Simulation summary

According to DFT-PBEsol, SnGe4SeTe4(11-20) surface [R3m, rhombohedral] (t_film = 4.2 Å) has a γ_surf of 0.29 J m-2.

According to PET-OMat-S (machine-learned potential), a neutral In-on-Al antisite in AlInN2 [R-3m] (28-atom cell, from the pure elements) has a formation enthalpy of 3.30 eV.

At the DFT-r2SCAN level, NiCu(110) surface [C2/m, monoclinic] (t_film = 7.1 Å) (remark: doubtful) shows a vacuum work function of 4.23 eV.

According to DFT (LDA), Zn4Zr2SiGeN8 [P1, triclinic] (remark: doubtful: it includes the strain energy of another functional's geometry) has an E_form of -0.99 eV/atom.

At the DFT (LDA) level, hexagonal Na3Bi(0001) surface [P63/mmc, hexagonal] (t_film = 11.2 Å) shows a vacuum work function of 4.00 eV.

At the DFT-r2SCAN level, chalcopyrite CuInS2(110) surface (t_film = 5.8 Å) shows a conduction band minimum below the vacuum level of 4.12 eV. Measurements on CuInS2 (chalcopyrite, I-42d) find an electron affinity of 4.04 eV.

According to DFT-PBEsol, As at the P position (site 3 of 5) in GaAl4P5 [Cm, monoclinic] (1 in every 15 substituted) has a ΔE_sub of 0.30 eV.

According to DFT-PBE, TiO2(010) surface [Pnma, orthorhombic] (t_film = 5.7 Å) has a mean distance to the closest neighbouring atom of 1.822 angstrom, a geometric slab thickness excluding atomic radii of 5.033 angstrom and a minimum atomic pair distance r_min of 1.815 angstrom.

According to SevenNet-0 (machine-learned potential), Sc9B3InSn2 [P-3m1] has an average volume per atom of 20.4 Å³/atom.

According to DFT (LDA), an atomically thin sheet of SnBeS2 [Cm, monoclinic] (layer count 2) has a computed energy band gap of 1.42 eV.

According to DFT (LDA), the (10-10) surface of MoP [P63/mmc] (8.3 Å film) has a mean distance to the closest neighbouring atom of 2.360 angstrom, a geometric slab thickness excluding atomic radii of 7.403 angstrom and a minimum atomic pair distance r_min of 2.293 angstrom.

According to r2SCAN+rVV10, a neutral Y vacancy in C14 Mg2Y [P63/mmc, hexagonal] (36-atom supercell) has a mean density of states in a window of roughly ±0.4 eV centred on EF of 0.945 states/eV per atom.

According to r2SCAN+D3(BJ), a sheet of BiSbSe3 [R3m] (1 layer) has a computed lowest direct bandgap of 1.266 eV.

According to DFT (LDA), α-cristobalite SiO2 has a computed energy band gap of 5.54 eV. When SiO2 (hexagonal, P3121) is measured, the band gap is 8.9 eV (direct).

At the DFT-PBE level, Pd3Mg3Sn2 [Pmm2] shows a mean density of states in a window of roughly ±0.4 eV centred on EF of 0.317 states/eV per atom.

At the PET-MAD-S 1.6 (machine-learned potential) level, CsCl-type TiRu(110) surface (t_film = 12.9 Å) shows a γ_surf of 2.78 J m-2.